Computed values

[HSE06] GaAl7N8 in Cm, vanadium (V, which isn't a vacancy) on Al's site, an ordered alloy, on the 4b site with 4 N neighbours at a mean 1.89 Å: closest vanadium–nitrogen distance, charge state +2 = 1.80 Å, vanadium displacement from the lattice site in the +2 charge state = 0.01 Å, closest vanadium–nitrogen distance, charge state +1 = 1.87 Å, vanadium displacement from the lattice site in the +1 charge state = 0.04 Å, closest vanadium–nitrogen distance, charge state 0 = 1.95 Å, vanadium displacement from the lattice site in the 0 charge state = 0.05 Å